{"compound": "cubic Fe₂Al₃Si", "space_group": "Fd3̄m, no. 227", "system": "point defect Co_Si, substitution level 1/4", "method": "optPBE-vdW", "energy of substitution [eV]": 1.2}
{"compound": "Sr2PtZn", "space_group": "Amm2", "system": "(010) surface, 8.9 Å film", "method": "r2SCAN", "remark": "doubtful", "near-Fermi-level density of states (DOS, window half-width ≈ 0.2 eV) [states/eV per atom]": 0.458}